Computed values

We ran LAK on r²SCAN geometries on an In atom (bonded to 4 O at 2.03 to 2.08 Å) in amorphous InGaZnO4 of low density (5.24 g/cm³) (defect-free, quenched sample 8) (remark: such values missed their lab check, which had only other elements; a learned potential made the glass) and found that its indium-115 quadrupolar coupling C_Q is 254 MHz.